Computed values

## AgCoF4 [Cmmm]
GGA-PBEsol results
remark: not the ground state
average volume per atom: 13.5 Å^3/atom

## AgAlS4Si [I-4], Pb-for-Al substitution, 1 of 5 replaced
GGA-PBEsol results
total spin magnetic moment of the cell: 0.997 μ_B
maximum local spin moment: 0.112 μ_B